Hg3MgSeTe3 (R3m), ε_biax = -0.8% in the (0001) plane | r²SCAN | lattice strain Δd/d0 of the (0001) planes 0.677 %
AgCo2Hf8Mg (I4/mmm) | r²SCAN | DOS within ~0.4 eV of EF 0.613 states/eV per atom | spin polarization near EF -6.11 % | ω_max(Γ) of the simulation cell 282.5 cm-1 | Hf4CoAg–Hf4CoMg mixing energy (P4/mmm endmembers as reference) 4.746 meV atom⁻¹
CMo2Zn (P-6m2) | BLYP | heat of formation 0.04 eV/atom
hexagonal diamond Sn (P63/mmc) | r²SCAN | unit cell dimension a 4.629 Å | lattice constant c 7.624 Å | mass per unit volume 5.574 g cm⁻³ | average distance from each atom to its closest neighbor 2.839 Å; vs lab value: Sn (body-centred tetragonal, I41/amd): density = 7.28 g/cm³